First-principles data

compound, system, functional, remark, result
V_O + 2H defect close to the interface of SiO2 on the polar faces of GaN, "SiO2/GaN interface #1 (Ga-polar, (0001)), 0.7 Å on the amorphous SiO2 side", HSE06, one site in one model; the passivant doesn't stay bonded at the defect; this method missed its lab check, "isotropic part of the 69Ga hyperfine tensor at the atom with the largest spin, charge state +3 2995.1 MHz"
V_N + 2H defect close to the interface of Si3N4 on the polar faces of GaN, "6.0 Å deep in GaN, interface 2, N-face (000-1) GaN/Si3N4", HSE06, one site in one model; this method missed its lab check, "isotropic part of the 69Ga hyperfine tensor at the atom with the largest spin, charge state 0 898.4 MHz"